DFT results

At the SevenNet-0+D3(BJ) (machine-learned potential) level, Si6H16O4P2 in P-1 (remark: doubtful: it relaxed to a cell whose proportions differ from the given one's by over 8%; without LO-TO splitting) shows a highest optical phonon frequency at Γ of 2226 cm⁻¹. At the mBJ level, C4H7I2NS2 in Cc (pressurized to 2.5 GPa) (remark: doubtful) shows a hole effective mass (harmonic mean over directions) of 3.324 m_e. At the DFT (r2SCAN) level, LaTiZr6 in P-6m2 shows a density of states within about 0.2 eV of the Fermi energy of 0.862 states/eV per atom. According to DFT (PBEsol), Sr2In6Sn in P-3m1 has a volume of 28 A^3/atom. At the DFT (PBEsol) level, Mg2Zn6SeSTe6 in Cm shows an electron effective mass m* of 0.11 m_e. At the DFT (PBEsol) level, NbCoNiAl in P-43m shows a spin polarization near the Fermi level of -20.58 %, a largest on-site spin moment of 1.157 μB and an energy per atom referenced to the F-43m atomic arrangement of -13.70 meV/atom. According to rev-vdW-DF2, GeH4 in P2_12_12_1 has an optical absorption threshold at 10 per micron of 6.240 eV, a reflectance at 589 nm of 7.013 %, a real refractive index (589 nm) of 1.720, a k (589 nm) of 0.000, a real refractive index (193 nm) of 2.875 and a k (193 nm) of 0.304. According to DFT (PBEsol), Ir2AgCu3Al2 in R3m (-1% (0001) biaxial strain) has a volume of 13 A^3/atom. According to r2SCAN+D3(BJ), BiSeI in P2_1/m has a median optical transition energy of 3.913 eV. According to DFT (PBEsol), In3Ga3PSb5 in Pmm2 (-2.4% biaxial strain in the (001) plane) has a volume of 24 A^3/atom. According to DFT (PBEsol), BaSe2Te in P-42_1m (remark: doubtful) has a hole effective mass (harmonic mean over directions) of 0.382 m_e. According to DFT (PBEsol), BeCu2SiTeSe3 in P1 (P1-ordered, unlike-pair fraction 67%) has a lattice parameter a of 5.517 Å, a b of 5.555 Å, a cell length c of 6.607 Å, a mass density of 5.336 g/cm^3 and a mean NN distance of 2.306 Å.